| compound | space group | case | method | remark | surface energy per unit area [J/m^2] |
|---|---|---|---|---|---|
| trigonal Bi2BaO6(11-20) surface | P-31m | film thickness 11.2 Å | r2SCAN+D4 | - | 1.0 |
| monoclinic SnCuAuAg(001) surface | P2_1/m | film thickness 10.4 Å | PBEsol | - | 0.7 |
| ZrTi3V2C6 | C2/m | (110) surface, 8.7 Å film | BLYP | doubtful: it includes the strain energy of another functional's geometry | 2.0 |
| cubic PdFr2Br6(111) surface | Fm-3m | film thickness 12.4 Å | PET-MAD-S 1.6+D3(BJ) (machine-learned potential) | - | 0.2 |